DFT results

compound; method; remark; result
bismuth ferrite (11-20) [R3c]/antimony selenide (100) [Pnma] stack; r2SCAN+rVV10 with HSE06 band edges; -; "valence offset (film less substrate) -1.48 eV; conduction offset (film less substrate) 0.559 eV"
film of rhodium silicide (111) [P213] on calcium orthostannate (010) [Pbam]; r2SCAN+rVV10 with HSE06 band edges; this method failed a lab check: a barrier's change between two metals on one substrate; "electron barrier 1.45 eV; hole barrier 3.03 eV"
zinc telluride (110)–yttrium antimonide interface; r2SCAN with HSE06 band edges; "this method failed a lab check: a barrier's change between two contacts on one III–V crystal; this method failed a lab check: a barrier's change between two nitrides or other such compounds on Si or Ge"; "electron barrier 0.0125 eV; hole barrier 1.95 eV"
molybdenum diboride (10-14) [R-3m] deposited on thallium bismuth telluride (0001) [R-3m]; r2SCAN+rVV10; -; "shortest distance across 2.80 Å; interface dipole 1.49 eV"
copper(111)–monazite-type lanthanum phosphate (010) interface; r2SCAN+rVV10 with HSE06 band edges; -; electron barrier 3.62 eV
gold(111) [Fm-3m] deposited on zinc tin antimonide (110) [I-42d]; r2SCAN+rVV10; this method failed a lab check: work of separation; work of separation 1.43 J/m²
silicon(100)–Sc3Si5 interface; r2SCAN with HSE06 band edges; -; "electron barrier 0.0431 eV; hole barrier 1.08 eV"
thorium dioxide (110) [Fm-3m]/silicon nitride (10-10) [P31c] stack; r2SCAN+rVV10 with HSE06 band edges; -; "valence offset (film less substrate) -2.08 eV; conduction offset (film less substrate) -2.20 eV"